[r2SCAN+rVV10] clean InP(001)-2×4 with mixed dimers, reaction GaCl3(g) → GaCl2* + Cl* (dissociative adsorption; GaCl2 goes to the P atom and Cl to the In atom) at the two atoms of one dimer (bare In and bare P), 2.77 nm² cell (remark: the saddle may be that of another motion): d(Ga–P) at the TS (bond formed) = 2.24 angstrom, d(Cl–In) at the TS (bond formed) = 2.39 angstrom, R(Ga-Cl) in the transition-state geometry, bond broken = 3.98 angstrom, minimum possible magnitude of the imaginary frequency at the saddle point = 18 cm-1